DFT results

We ran rev-vdW-DF2 on the band of the umbrella of CH3 bonded to C (mixed with the wag of CH2 bonded to C and N; one mode per cell) at the reacting site after the step O-H* + (O)2Hf(NEtMe)2* → (O)3Hf(NEtMe)* + HNEtMe (earlier: Hf(NEtMe)4 binds at O-H and loses NEtMe as HNEtMe, then the grafted group loses NEtMe as HNEtMe to another O-H) on amorphous SiO2 with 4.1 OH per nm² (1.5 nm² cell) (remark: such values missed their lab check in r2SCAN+rVV10; one small patch, and a learned potential made the glass; the product may have lower forms) and found that its harmonic normal-mode frequency is 1353 cm^-1.